Relaxed structures from a DFT study of the reaction N(CH3)2* → CH3NCH2* + H* on Si-terminated Mo3Si(110) precovered with 8.9 C per nm²

They can include metastable forms and reference structures, such as a clean host or a free molecule. Learned potentials proposed many of the starting structures, and made any amorphous part.

A slab (C12Mo48Si24), relaxed in rev-vdW-DF2 with the first 32 atoms held:
84
Lattice="11.9807 0 0 -3.9936 11.2955 0 0 0 25" pbc="T T F"
Si 5.99 0 6
Si 9.984 1.412 6
Si 1.997 2.824 6
Si 5.99 4.236 6
Si -1.997 5.648 6
Si 1.997 7.06 6
Si 5.99 8.472 6
Si -1.997 9.884 6
Mo 0.499 0.706 6.865
Mo 3.494 0.706 6.865
Mo -0.499 3.53 6.865
Mo 8.486 3.53 6.865
Mo 4.493 6.354 6.865
Mo 7.488 6.354 6.865
Mo 0.499 9.178 6.865
Mo 3.494 9.178 6.865
Mo 7.987 0.706 7.729
Mo 5.99 2.118 7.729
Mo 3.994 3.53 7.729
Mo 1.997 4.942 7.729
Mo 0 6.354 7.729
Mo -1.997 7.766 7.729
Mo 7.987 9.178 7.729
Mo 5.99 10.589 7.729
Mo 1.498 2.118 8.594
Mo 10.483 2.118 8.594
Mo 6.489 4.942 8.594
Mo 9.485 4.942 8.594
Mo 2.496 7.766 8.594
Mo 5.491 7.766 8.594
Mo -1.498 10.589 8.594
Mo 1.498 10.589 8.594
Si 7.964 2.796 9.399
Si -0.03 4.238 9.445
Si 3.973 5.645 9.405
Si 8.009 7.111 9.442
Si 3.982 9.89 9.42
Si -3.993 11.293 9.416
Si 3.975 1.474 9.454
Si -0.031 8.417 9.482
Mo 9.417 0.616 10.363
Mo 6.488 0.782 10.359
Mo 2.499 3.597 10.371
Mo 5.457 3.552 10.368
Mo 1.429 6.293 10.392
Mo -2.513 9.178 10.422
Mo 6.498 9.223 10.363
Mo -1.459 6.388 10.525
Mo 8.012 4.948 10.932
Mo 0.05 10.613 10.954
Mo -0.018 2.045 11.127
Mo 9.926 3.391 11.117
Mo 3.995 7.717 11.095
Mo 2.037 9.203 11.144
Mo 2.013 0.711 11.205
Mo 5.952 6.284 11.191
Mo 4.477 2.099 12.11
Mo 7.812 2.103 12.108
Mo 0.325 4.668 12.083
Mo 8.431 7.558 12.06
Mo 4.319 10.41 12.087
Mo 7.439 10.72 12.124
Mo 3.367 5.142 12.186
C 2.215 7.168 12.21
C 10.126 1.436 12.301
Mo 0.119 7.818 12.422
C -2.594 10.153 12.409
C 5.26 4.33 12.468
C -1.716 6.937 12.686
Si 5.87 0.042 12.9
Si 1.979 2.859 12.904
C 8.35 4.112 12.899
Si 5.926 8.456 12.892
Si 9.967 5.105 13.024
C 0.557 9.875 12.964
C 2.866 1.302 13.248
C 6.788 6.877 13.211
Si 6.76 5.031 13.337
Si -1.115 10.749 13.385
C 7.587 0.513 13.52
C 1.879 4.575 13.603
C 6.009 10.15 13.58
Si 9.405 0.553 13.935
Si 1.48 6.335 13.89
